{"formula": "Pt2(CO)2Cl4 (solid)", "case": "molecular solid, P42/m, 2 f.u. per primitive cell", "xc": "rev-vdW-DF2", "mean Pt-Cl bond length [Å]": 2.343, "mean Pt-C bond length [Å]": 1.827, "shortest intermolecular O-C contact [Å]": 3.21, "shortest intermolecular Cl-Cl contact [Å]": 3.65, "shortest intermolecular Cl-C contact [Å]": 3.68, "shortest intermolecular Pt-Pt contact [Å]": 3.69}